We ran DFT-HSE06 on Ta2NbAl2 (P4/mbm) (remark: doubtful: it includes the strain energy of another functional's geometry) and found that its ΔE_f is -0.3 eV atom⁻¹.

We ran optB86b-vdW on Al3Ni2Ru2Ti (Amm2) (remark: doubtful: it includes the strain energy of another functional's geometry) and found that its ΔE_f is -0.7 eV atom⁻¹.

When AuLaN (P4/nmm) is calculated with TM (remark: doubtful: it includes the strain energy of another functional's geometry), the ΔE_f is -0.9 eV atom⁻¹.

We ran PET-OMat-S (machine-learned potential) on In4NiPt2 (R-3m) and found that its ΔE_f is -0.3 eV atom⁻¹.